{"formula": "Na₂O₅Sn₂", "sg": "C2/m", "xc": "r2SCAN", "average Sn-site bond length (5 nearest neighbors) [Å]": 2.033}